Relaxed structures from a DFT study of interstitial H near the interface of amorphous SiO2 on β-Ga2O3(010)

They can include metastable forms and reference structures, such as a clean host or a free molecule. Learned potentials proposed many of the starting structures, and made any amorphous part.

A periodic cell (Ga64HO176Si40, charge -1), relaxed in r2SCAN:
281
Lattice="12.2476 0 0 -2.7362 11.2917 0 0 0 24.9266" pbc="T T T"
O 1.228 3.129 0.319
O 8.589 5.188 0.372
Ga 6.743 5.11 0.479
Ga 9.911 6.566 0.489
O 9.983 2.661 0.572
O 7.821 10.506 0.553
Ga 4.131 0.942 0.653
O 6.191 1.401 0.746
O 5.288 4.162 0.748
Ga 0.12 4.503 0.782
O 4.552 7.041 0.798
O 8.467 8.032 0.802
O 3.926 9.587 0.779
O 1.052 6.096 0.889
O 0.462 8.831 0.947
O 2.205 0.648 1.023
Ga 5.526 10.331 0.958
Ga -2.209 11.235 1.02
Ga 2.824 6.405 1.21
O -1.479 6.851 2.137
Ga 0.369 7.505 2.195
Ga 2.877 9.543 2.224
O -2.216 9.806 2.226
O -0.005 1.201 2.342
O 3.788 2.146 2.337
Ga 4.48 3.854 2.28
O 6.875 5.894 2.308
O 1.808 10.992 2.329
Ga 7.088 1.541 2.369
Ga 1.874 1.822 2.426
O 7.839 3.221 2.44
Ga 9.757 3.341 2.442
O -0.707 4.063 2.404
Ga 5.636 7.213 2.405
O 6.331 8.939 2.352
O 8.35 0.179 2.465
O 3.158 5.143 2.499
O 2.381 7.72 2.498
Ga 8.298 9.045 2.472
Ga 7.233 4.591 3.747
Ga 9.879 6.554 3.736
Ga -1.067 9.961 3.713
Ga 11.238 0.88 3.815
O 9.239 4.811 3.799
O 0.078 8.542 3.804
O 3.954 9.642 3.824
O 2.295 0.422 3.896
Ga 4.301 0.695 3.871
O 6.119 1.314 3.908
O 9.982 2.21 3.908
O 1.589 2.975 3.887
O 5.404 4.001 3.894
Ga 0.324 4.299 3.885
O 0.896 6.053 3.921
O 4.698 6.955 3.943
O 8.594 7.873 3.877
Ga 5.787 10.219 3.912
O 7.827 10.425 3.876
Ga 2.863 6.326 4.016
O -1.442 6.737 5.324
O -2.043 9.714 5.306
O 8.336 0.064 5.44
O -0.03 1.093 5.372
Ga 7.134 1.45 5.423
Ga 1.805 1.705 5.358
O 3.789 1.979 5.406
O 7.744 3.196 5.395
Ga 9.71 3.442 5.381
Ga 4.402 3.75 5.426
O -0.695 4.029 5.386
O 7.009 5.708 5.358
Ga 5.774 7.056 5.438
Ga 0.381 7.371 5.352
O 2.368 7.633 5.443
O 6.344 8.842 5.385
Ga 8.36 9.103 5.375
Ga 2.987 9.396 5.355
O 1.742 10.742 5.397
O 3.152 5.104 5.471
O 9.23 4.725 6.849
Ga 9.782 6.5 6.839
O 8.581 7.889 6.843
O 2.303 0.355 6.916
Ga 4.277 0.612 6.921
Ga 11.207 0.862 6.882
O 6.093 1.193 6.929
O 9.959 2.188 6.852
O 1.572 2.876 6.863
Ga 0.349 4.239 6.871
Ga 7.222 4.487 6.861
O 0.913 5.998 6.936
O 0.139 8.487 6.917
O 3.962 9.56 6.921
Ga -1.05 9.874 6.853
Ga 5.814 10.126 6.9
O 7.844 10.399 6.889
O 5.373 3.917 6.994
Ga 2.921 6.271 6.987
O 4.781 6.855 6.973
Ga 1.796 1.672 8.321
Ga 9.749 3.329 8.34
Ga 8.343 9.079 8.342
O 8.318 0.039 8.42
O -0.011 0.991 8.411
O 7.74 3.083 8.355
O -0.664 3.942 8.362
O 7.106 5.676 8.392
O -1.482 6.636 8.398
Ga 0.36 7.245 8.435
O 2.354 7.587 8.448
O 6.335 8.817 8.406
O -2.053 9.633 8.391
Ga 7.058 1.366 8.477
O 3.771 1.976 8.5
O 3.141 5.072 8.491
Ga 5.834 7.004 8.499
Ga 2.954 9.352 8.454
O 1.727 10.725 8.499
Ga 4.439 3.768 8.62
O 1.462 2.756 9.848
O 9.339 4.566 9.77
O 8.531 7.802 9.766
O 10.081 2.091 9.862
Ga 0.301 4.17 9.881
Ga 7.375 4.363 9.874
Ga 9.732 6.39 9.896
Ga 5.802 10.134 9.859
O 7.82 10.354 9.886
O 2.271 0.185 9.992
Ga 4.213 0.668 9.997
Ga 11.265 0.745 9.96
O 6.034 1.195 10.016
O 0.893 5.897 9.965
Ga 2.896 6.299 9.983
O 4.789 6.892 9.992
O -0.061 8.226 10.031
O 3.945 9.61 9.981
Ga -1.083 9.703 9.952
O 5.523 4.113 10.092
Ga 1.778 1.621 11.3
O 7.864 3.119 11.254
Ga 9.737 3.209 11.322
Ga 5.326 5.745 11.342
O 2.388 7.555 11.348
Ga 8.126 8.751 11.305
O 3.625 1.857 11.444
O 3.491 5.076 11.369
O 7.262 5.736 11.359
O 9.901 9.583 11.408
O 8.19 0.127 11.486
O -0.629 3.806 11.46
O 6.302 9.143 11.511
O 0.051 0.827 11.625
Ga 7.017 1.56 11.551
Ga 3.07 9.211 11.581
O 9.88 6.172 11.706
Ga 0.588 7.143 11.652
O 1.611 10.386 11.807
Ga 3.476 3.514 12.191
Si 8.428 6.241 12.465
Si -2.262 10.767 12.515
O 1.667 3.152 12.58
Si 5.57 10.176 12.578
O -0.056 8.493 12.714
Si 0.321 4.125 12.806
O 0.615 5.676 12.796
O 8.149 7.769 12.841
O 9.809 2.339 12.925
O -0.711 11.073 12.87
O 5.976 1.559 13.001
O 4.152 9.584 12.984
Si 0.536 9.945 12.975
O 5.166 6.296 13.092
O 4.667 3.783 13.713
O 8.487 5.256 13.739
O 9.049 10.439 13.748
O 6.449 10.643 13.826
O -0.371 3.473 14.106
Si 5.762 2.546 14.208
Si 10.529 2.587 14.329
Si 4.62 5.434 14.294
O 1.036 9.991 14.513
O 7.08 3.283 14.704
O 3.063 5.568 14.741
Si 7.787 10.893 14.685
O 10.799 1.147 15.036
Si 8.3 4.294 15.016
O 9.609 3.437 15.346
O 5.036 1.774 15.402
O 5.58 5.554 15.56
O 1.307 7.482 15.552
Si 1.211 9.094 15.846
Si 2.376 6.335 16.007
O 7.665 9.994 16.006
O 7.99 5.131 16.351
O 5.124 9.296 16.547
O 2.598 9.562 16.526
O 7.048 7.518 16.618
Si 6.66 5.968 16.691
O 3.611 7.131 16.701
Si 4.575 1.975 16.923
Si 6.68 9.06 16.885
O 0.064 9.403 16.944
O 3.04 1.489 17
O 1.732 5.238 17.03
Si 3.777 8.679 17.166
O 4.715 3.541 17.339
O 5.449 1.105 17.967
O 10.471 1.819 18.237
O 6.12 5.567 18.164
O 0.777 1.82 18.281
O 7.887 1.823 18.327
Si 2.304 1.347 18.434
O 6.773 9.39 18.444
O -0.493 5.268 18.459
Si 1.115 5.414 18.542
Si -0.094 9.601 18.552
Si 5.286 4.287 18.681
O 8.937 10.807 18.702
O 3.661 8.618 18.784
Si 11.744 1.121 18.941
O 9.352 4.096 18.876
O 1.575 6.908 18.935
O -0.479 11.116 18.913
Si 9.206 2.482 18.99
O -1.243 8.566 18.992
Si 6.472 1.653 19.105
O 1.255 9.375 19.415
O 3.087 2.28 19.49
O 6.112 3.185 19.529
Si 10.552 4.988 19.518
Si 7.864 9.877 19.507
Si 2.317 8.175 19.596
O 1.608 4.403 19.717
O 4.102 4.752 19.665
O 9.972 6.396 20.046
O 8.582 8.566 20.085
Si 10.08 7.994 20.177
Si 2.982 3.716 20.25
O 6.423 0.684 20.38
O 9.159 2.003 20.539
O 11.656 1.304 20.557
O 7.133 10.723 20.67
O 11.151 4.152 20.754
O 2.64 7.835 21.125
Si 10.19 0.944 21.222
O -1.547 8.489 21.579
O 4.247 0.978 21.839
O 3.215 3.422 21.82
Si 5.763 0.423 21.85
O 3.21 10.138 22.153
Si -1.042 4.325 22.366
Si 2.858 8.614 22.53
H -0.466 5.643 22.607
O 10.097 1.016 22.774
Si 3.434 2.055 22.769
O 6.592 1.263 22.945
O 9.691 4.017 22.908
O 1.907 1.535 23.011
O -0.091 3.176 23.004
Si -1.881 8.677 23.141
O 4.114 7.823 23.227
O 8.803 9.23 23.33
O 1.532 8.45 23.437
O -0.846 9.736 23.797
Si 0.801 2.22 23.939
O 10.456 7.287 23.884
O 6.338 6.325 24.035
O 4.066 2.268 24.207
O 7.808 3.125 24.34
Si 5.28 7.484 24.262
Si 7.182 1.633 24.374
O 6.243 8.864 24.424
Si 0.679 9.475 24.424
O 1.522 10.816 24.431
O -0.122 0.966 24.508
Ga 10.23 0.988 24.55
Si 9.353 3.912 24.502
Si 7.874 9.077 24.625
O 8.39 0.537 24.725
O 10.824 4.905 24.887

A periodic cell (Ga64HO176Si40, charge -1), relaxed in r2SCAN:
281
Lattice="12.2476 0 0 -2.7362 11.2917 0 0 0 24.9266" pbc="T T T"
O 9.978 2.714 0.375
O 8.693 5.094 0.404
H -1.234 5.178 0.354
O 7.748 10.481 0.55
Ga 6.777 5.171 0.577
Ga 9.904 6.592 0.606
Ga 4.098 0.959 0.665
O 6.16 1.401 0.774
O 5.374 4.133 0.785
O 1.166 6.221 0.818
O 4.633 7.056 0.801
O 8.464 8.014 0.838
O 3.983 9.621 0.803
O 2.174 0.768 1.011
O 0.468 8.856 1.03
Ga 5.599 10.35 0.983
Ga -2.206 11.284 1.055
Ga 2.898 6.481 1.211
O -1.49 6.926 2.216
Ga 2.901 9.591 2.231
O -2.215 9.84 2.232
Ga 4.491 3.875 2.289
O -0.823 4.113 2.317
O 6.924 5.941 2.339
Ga 0.41 7.489 2.254
O 1.796 11.017 2.34
O -0.02 1.236 2.36
Ga 7.113 1.566 2.374
O 3.784 2.178 2.36
O 7.868 3.252 2.393
Ga 9.772 3.396 2.447
Ga 5.661 7.251 2.44
O 6.352 8.966 2.375
O 8.369 0.208 2.485
Ga 1.866 1.849 2.485
O 3.208 5.195 2.487
O 2.433 7.76 2.523
Ga 8.307 9.077 2.502
Ga 0.232 4.331 3.738
Ga -1.059 9.979 3.73
Ga 11.21 0.926 3.827
Ga 7.241 4.606 3.797
Ga 9.866 6.576 3.796
O 0.1 8.579 3.842
O 3.963 9.684 3.84
O 2.285 0.455 3.901
Ga 4.307 0.732 3.877
O 6.13 1.349 3.906
O 9.924 2.221 3.919
O 1.554 3.037 3.885
O 5.418 4.03 3.903
O 9.193 4.853 3.864
O 0.882 6.089 3.862
O 8.586 7.906 3.909
Ga 5.793 10.256 3.938
O 7.829 10.457 3.896
Ga 2.865 6.346 4.013
O 4.714 6.981 3.962
O -0.702 4.068 5.335
O -2.043 9.742 5.32
O -0.041 1.126 5.376
Ga 7.134 1.478 5.432
Ga 1.786 1.758 5.357
O 3.78 2.014 5.399
O 7.729 3.228 5.403
Ga 9.711 3.477 5.381
Ga 4.404 3.782 5.433
O 6.995 5.739 5.393
O -1.44 6.77 5.365
Ga 0.383 7.394 5.37
O 2.367 7.651 5.445
O 6.339 8.874 5.405
Ga 8.358 9.138 5.401
Ga 2.979 9.42 5.358
O 1.742 10.776 5.396
O 8.336 0.095 5.464
O 3.155 5.135 5.47
Ga 5.77 7.09 5.468
Ga 0.329 4.268 6.823
O 2.296 0.385 6.915
Ga 4.268 0.639 6.921
Ga 11.197 0.889 6.885
O 6.085 1.22 6.932
O 9.951 2.217 6.852
O 1.563 2.912 6.861
Ga 7.216 4.513 6.885
O 9.222 4.75 6.869
O 0.906 6.025 6.926
Ga 9.774 6.524 6.87
O 8.572 7.912 6.862
O 0.143 8.516 6.94
O 3.951 9.582 6.927
Ga -1.05 9.899 6.867
Ga 5.805 10.147 6.916
O 7.839 10.424 6.906
O 5.367 3.941 7.005
Ga 2.915 6.291 6.992
O 4.772 6.881 6.997
Ga 1.784 1.702 8.311
Ga 9.746 3.355 8.341
O -0.667 3.967 8.336
O 8.309 0.057 8.433
O -0.016 1.01 8.411
O 7.732 3.103 8.365
O 7.097 5.693 8.419
O -1.487 6.657 8.425
Ga 0.355 7.263 8.45
O 6.326 8.837 8.421
Ga 8.336 9.1 8.36
O -2.058 9.649 8.402
Ga 7.05 1.386 8.48
O 3.76 1.999 8.495
O 3.135 5.092 8.496
Ga 5.827 7.024 8.522
O 2.347 7.603 8.457
Ga 2.943 9.37 8.459
O 1.718 10.745 8.495
Ga 4.433 3.79 8.628
O 1.452 2.773 9.843
O 9.332 4.577 9.786
O 8.519 7.813 9.779
O 10.078 2.104 9.855
Ga 0.288 4.185 9.864
Ga 7.366 4.373 9.895
Ga 9.722 6.403 9.919
Ga 5.789 10.148 9.87
O 7.813 10.368 9.899
O 2.264 0.193 9.992
Ga 4.201 0.688 9.983
Ga 11.261 0.757 9.96
O 6.022 1.21 10.013
O 0.884 5.91 9.965
Ga 2.886 6.314 9.989
O 4.782 6.908 10.013
O 3.929 9.624 9.99
Ga -1.085 9.713 9.96
O 5.512 4.123 10.107
O -0.058 8.241 10.051
Ga 1.764 1.627 11.287
O 7.856 3.118 11.266
Ga 9.73 3.205 11.324
Ga 8.119 8.763 11.318
O 3.611 1.858 11.428
O 3.477 5.092 11.372
O 7.251 5.74 11.385
Ga 5.315 5.758 11.361
O 2.378 7.56 11.36
O 9.901 9.584 11.413
O 8.173 0.131 11.493
O -0.639 3.814 11.45
O 6.293 9.152 11.517
O 0.049 0.828 11.625
Ga 6.998 1.561 11.556
Ga 3.054 9.219 11.59
O 9.869 6.186 11.726
Ga 0.579 7.152 11.67
O 1.599 10.384 11.834
Ga 3.459 3.515 12.161
Si 8.419 6.254 12.487
Si -2.263 10.769 12.517
O 1.656 3.153 12.567
Si 5.555 10.179 12.584
Si 0.31 4.123 12.798
O 0.601 5.675 12.799
O -0.056 8.491 12.752
O 9.818 2.312 12.914
O 8.134 7.783 12.855
O -0.718 11.071 12.892
O 5.931 1.527 12.988
O 4.142 9.58 12.992
Si 0.532 9.946 13.006
O 5.146 6.284 13.119
O 4.627 3.756 13.687
O 9.031 10.435 13.735
O 8.489 5.281 13.771
O 6.429 10.65 13.834
O -0.376 3.458 14.098
Si 5.739 2.534 14.185
Si 10.529 2.565 14.323
Si 4.571 5.393 14.287
O 1.037 10.004 14.546
O 7.088 3.256 14.611
O 3.022 5.561 14.744
Si 7.777 10.878 14.682
O 10.793 1.129 15.047
Si 8.289 4.263 15
O 9.602 3.416 15.331
O 5.04 1.798 15.416
O 5.518 5.4 15.563
O 1.307 7.501 15.579
Si 1.229 9.111 15.88
Si 2.367 6.341 16.021
O 7.663 9.944 15.98
O 7.937 5.034 16.366
O 6.963 7.427 16.373
Si 6.607 5.892 16.646
O 2.626 9.559 16.557
O 3.624 7.125 16.699
O 5.153 9.307 16.659
Si 6.713 8.946 16.823
Si 4.575 1.983 16.937
O 3.049 1.467 17.014
O 1.708 5.253 17.044
O 0.097 9.427 16.993
Si 3.79 8.662 17.211
O 4.677 3.542 17.375
O 5.477 1.124 17.967
O 6.086 5.582 18.15
O 0.772 1.816 18.276
O 10.475 1.902 18.284
Si 2.302 1.356 18.444
O 7.912 1.827 18.439
O 6.997 9.02 18.391
O -0.536 5.314 18.469
O 8.879 10.814 18.528
Si 1.078 5.433 18.551
Si -0.059 9.628 18.6
Si 5.258 4.304 18.7
O 3.66 8.573 18.827
Si 11.728 1.099 18.898
O 9.317 4.138 18.949
O 1.534 6.929 18.938
O -0.469 11.136 18.96
Si 6.46 1.668 19.138
Si 9.217 2.527 19.079
O -1.212 8.607 19.051
Si 7.882 9.867 19.412
O 3.076 2.308 19.486
O 6.09 3.203 19.549
Si 10.497 5.091 19.527
O 1.286 9.397 19.47
Si 2.307 8.155 19.637
O 1.576 4.412 19.714
O 4.079 4.777 19.687
O 9.834 6.493 19.949
Si 10.107 8.051 20.237
Si 2.953 3.736 20.257
O 8.699 8.815 20.299
O 6.385 0.679 20.395
O 6.947 10.777 20.36
O 11.651 1.146 20.527
O 9.241 2.086 20.649
O 11.137 4.37 20.81
Si 10.159 0.838 21.167
O 2.607 7.757 21.159
O -1.44 8.325 21.657
Si 5.695 0.354 21.836
O 4.195 0.941 21.833
O 3.186 3.412 21.82
O 3.154 10.068 22.111
Si -0.94 4.22 22.39
Si 2.864 8.544 22.552
O 10.015 0.579 22.706
Si 3.387 2.034 22.755
O -0.443 2.721 22.779
O 1.862 1.491 22.94
O 6.529 1.138 22.963
O 0.106 5.246 23.011
O 9.796 4.269 23.055
O 4.155 7.772 23.218
Si -1.819 8.571 23.201
O 8.877 9.157 23.374
O 1.598 8.406 23.541
Si 0.688 2.154 23.8
O -0.799 9.651 23.832
O 10.483 7.184 23.968
O 6.411 6.292 24.06
O 4.033 2.254 24.189
O 7.658 3.084 24.171
Si 5.339 7.457 24.244
Ga 10.224 0.97 24.439
Si 7.095 1.556 24.372
Si 9.106 3.777 24.405
O 6.278 8.83 24.372
O -0.142 0.889 24.502
Si 0.714 9.443 24.487
O 1.517 10.81 24.47
Si 7.891 9.054 24.628
O 8.379 0.591 24.762
Ga 0.262 4.936 24.82
O 1.067 3.277 24.901

A periodic cell (Ga64HO176Si40, charge -1), relaxed in r2SCAN:
281
Lattice="12.2476 0 0 -2.7362 11.2917 0 0 0 24.9266" pbc="T T T"
O 1.205 3.125 0.149
O 8.724 5.112 0.331
O 9.942 2.718 0.439
Ga 6.74 5.256 0.549
Ga 9.781 6.704 0.49
Ga 0.126 4.502 0.634
O 7.884 10.548 0.573
Ga 4.099 0.904 0.673
O 3.888 9.651 0.74
O 6.125 1.303 0.806
O 5.422 4.126 0.785
O 8.427 8.067 0.789
Ga 2.805 6.227 0.935
O 4.739 7.148 0.855
O 2.18 0.646 1.002
O 0.574 8.814 0.997
Ga 5.498 10.327 0.994
Ga -2.237 11.233 0.993
O 0.917 6.028 1.119
O -1.567 6.833 2.087
Ga 4.474 3.849 2.243
O -0.794 4.082 2.229
Ga 0.408 7.441 2.219
Ga 2.821 9.465 2.17
O -2.212 9.805 2.213
O -0.029 1.212 2.3
O 3.781 2.133 2.323
O 6.979 5.958 2.327
O 1.77 10.944 2.345
Ga 7.073 1.535 2.39
Ga 1.871 1.792 2.424
O 7.829 3.218 2.393
Ga 9.715 3.365 2.417
O 3.174 5.129 2.421
Ga 5.674 7.259 2.432
O 2.448 7.625 2.403
O 6.351 9.001 2.362
O 8.354 0.2 2.481
Ga 8.293 9.108 2.493
Ga 0.265 4.317 3.746
Ga 7.225 4.593 3.748
Ga 9.832 6.566 3.719
Ga -1.058 9.947 3.697
Ga 11.234 0.902 3.791
O 1.526 2.983 3.824
O 9.222 4.81 3.784
O 0.068 8.515 3.785
O 3.939 9.633 3.786
O 2.274 0.423 3.879
Ga 4.294 0.677 3.861
O 6.103 1.313 3.916
O 9.976 2.228 3.868
O 5.414 4 3.862
O 0.868 6.046 3.909
Ga 2.873 6.331 3.888
O 4.732 6.942 3.941
O 8.571 7.902 3.872
Ga 5.764 10.229 3.918
O 7.83 10.455 3.893
Ga 1.787 1.727 5.324
O -0.71 4.036 5.293
O -1.471 6.741 5.3
Ga 0.376 7.344 5.338
Ga 2.976 9.387 5.32
O -2.042 9.718 5.29
O 8.323 0.073 5.441
O -0.041 1.107 5.35
Ga 7.121 1.455 5.427
O 3.767 1.991 5.37
O 7.735 3.199 5.37
Ga 9.701 3.449 5.354
Ga 4.392 3.765 5.386
O 3.151 5.121 5.402
O 7.016 5.715 5.355
Ga 5.776 7.062 5.441
O 2.362 7.625 5.395
O 6.336 8.854 5.38
Ga 8.355 9.123 5.377
O 1.727 10.738 5.386
O 9.949 2.193 6.82
O 1.554 2.89 6.822
Ga 0.321 4.244 6.792
O 9.221 4.726 6.832
Ga 9.768 6.505 6.824
O 8.566 7.893 6.834
Ga -1.052 9.874 6.837
O 2.29 0.362 6.891
Ga 4.261 0.615 6.9
Ga 11.195 0.866 6.858
O 6.075 1.198 6.923
Ga 7.212 4.489 6.851
O 0.893 5.998 6.897
Ga 2.911 6.273 6.92
O 0.125 8.478 6.9
O 3.946 9.561 6.895
Ga 5.799 10.123 6.891
O 7.836 10.404 6.884
O 5.364 3.92 6.961
O 4.776 6.857 6.966
Ga 1.781 1.685 8.278
O 7.726 3.083 8.336
Ga 9.735 3.334 8.311
O -0.678 3.944 8.303
Ga 8.335 9.079 8.332
O 8.307 0.039 8.409
O -0.02 0.993 8.385
O 3.133 5.078 8.443
O 7.095 5.673 8.389
O -1.5 6.634 8.388
Ga 0.348 7.237 8.415
O 2.34 7.584 8.413
O 6.324 8.818 8.396
Ga 2.938 9.348 8.426
O -2.06 9.631 8.374
Ga 7.046 1.365 8.468
O 3.755 1.98 8.466
Ga 5.823 7.003 8.494
O 1.71 10.721 8.474
Ga 4.429 3.775 8.586
O 10.073 2.088 9.827
O 1.448 2.761 9.806
Ga 0.282 4.17 9.828
O 9.319 4.56 9.756
O 8.512 7.795 9.755
Ga 5.784 10.13 9.844
Ga 11.259 0.743 9.934
Ga 7.35 4.358 9.87
O 0.881 5.892 9.926
Ga 2.883 6.298 9.936
Ga 9.714 6.385 9.888
Ga -1.083 9.698 9.929
O 7.813 10.352 9.878
O 2.263 0.179 9.969
Ga 4.197 0.669 9.96
O 6.016 1.191 9.998
O 4.777 6.894 9.984
O -0.068 8.217 10.018
O 3.927 9.608 9.956
O 5.5 4.109 10.072
O 7.847 3.104 11.239
Ga 1.764 1.623 11.253
Ga 9.722 3.197 11.29
O 3.466 5.075 11.331
O 2.379 7.546 11.313
Ga 8.118 8.76 11.287
O 3.608 1.85 11.404
O -0.642 3.803 11.416
O 7.224 5.72 11.386
Ga 5.292 5.757 11.35
O 9.908 9.57 11.383
O 8.162 0.122 11.476
Ga 6.984 1.55 11.543
O 6.287 9.143 11.492
O 0.056 0.816 11.595
Ga 0.583 7.141 11.633
Ga 3.056 9.202 11.558
O 9.846 6.156 11.699
O 1.603 10.371 11.803
Ga 3.46 3.507 12.137
O 1.655 3.146 12.536
Si 8.404 6.247 12.47
Si -2.253 10.757 12.486
Si 5.55 10.168 12.562
O -0.044 8.475 12.726
Si 0.308 4.115 12.763
O 0.601 5.666 12.764
O 8.13 7.782 12.823
O 9.815 2.307 12.882
O -0.711 11.051 12.876
O 5.907 1.536 12.973
O 4.137 9.565 12.966
Si 0.542 9.93 12.982
O 5.07 6.294 13.106
O 4.613 3.768 13.682
O 9.03 10.43 13.695
O 8.48 5.309 13.781
O 6.426 10.636 13.814
O -0.376 3.451 14.064
Si 5.732 2.549 14.167
Si 10.528 2.56 14.287
Si 4.546 5.404 14.299
O 1.065 9.986 14.517
O 7.091 3.264 14.565
Si 7.782 10.872 14.648
O 3.007 5.534 14.815
O 10.791 1.124 15.014
Si 8.29 4.26 14.985
O 9.606 3.411 15.298
O 5.053 1.837 15.422
O 5.543 5.448 15.541
O 1.308 7.505 15.621
Si 1.272 9.127 15.87
O 7.695 9.938 15.945
Si 2.344 6.329 16.084
O 7.933 4.98 16.379
O 7.068 7.416 16.385
O 2.691 9.556 16.512
Si 6.637 5.897 16.641
O 5.203 9.243 16.619
O 3.616 7.099 16.752
Si 6.771 8.934 16.805
Si 4.626 2.037 16.953
O 0.172 9.514 16.994
O 3.108 1.506 17.059
O 1.646 5.272 17.124
Si 3.83 8.65 17.199
O 4.701 3.599 17.387
O 5.585 1.208 17.956
O 6.103 5.633 18.149
O 0.827 1.905 18.322
O 10.545 2.166 18.375
O 7.047 9.069 18.373
Si 2.349 1.421 18.484
O 7.985 2.032 18.501
O 8.802 10.994 18.45
Si 0.015 9.705 18.599
Si 5.268 4.369 18.715
O -0.518 5.393 18.748
Si 1.094 5.486 18.663
O 3.716 8.624 18.818
Si 11.745 1.242 18.919
O 1.588 6.987 18.959
O -1.15 8.687 19.027
O -0.428 11.198 18.99
Si 6.526 1.77 19.155
Si 9.273 2.69 19.219
O 9.392 4.294 19.336
Si 7.877 10.003 19.363
O 3.127 2.374 19.52
O 1.355 9.46 19.473
O 6.08 3.275 19.59
Si 2.373 8.212 19.645
O 4.093 4.853 19.701
O 1.609 4.466 19.822
Si 10.548 5.299 19.858
O 9.798 6.703 20.042
Si 10.149 8.251 20.242
Si 3.005 3.793 20.31
O 8.774 9.06 20.286
O 6.917 10.86 20.337
O 6.459 0.747 20.386
O 11.671 1.187 20.553
O 9.272 2.13 20.738
Si 10.178 0.865 21.195
O 2.682 7.778 21.154
O -1.03 4.928 21.299
O -1.379 8.563 21.647
Si 5.744 0.388 21.807
O 4.254 0.997 21.804
O 3.257 3.458 21.867
O 3.161 10.101 22.056
Si 2.898 8.585 22.546
O 10.079 0.608 22.735
Si 3.461 2.059 22.769
O -0.195 2.951 22.794
Si 11.099 4.251 22.753
O 1.936 1.503 22.946
O 9.53 3.826 22.931
O 6.576 1.129 22.963
O 4.209 7.895 23.23
Si -1.858 8.69 23.175
O 8.845 9.285 23.333
O 1.566 8.432 23.452
Si 0.784 2.165 23.827
O 10.331 7.243 23.826
O -0.841 9.675 23.942
O 6.459 6.413 24.049
O 4.091 2.236 24.212
O -0.89 5.013 24.154
O 7.534 3.057 24.34
Si 5.345 7.546 24.304
Si 7.055 1.504 24.413
Si 8.997 3.707 24.433
H 3.001 5.811 24.4
O 6.271 8.969 24.407
O 1.521 10.81 24.415
O -0.128 0.942 24.452
Ga 10.229 0.957 24.483
Si 0.729 9.441 24.463
Si 7.888 9.149 24.605
O 8.382 0.575 24.781
